{"compound": "Ta4W2Ru3", "space_group": "P-3m1", "method": "DFT-PBEsol", "remark": "without LO-TO splitting", "highest zone-center phonon frequency [cm-1]": 194}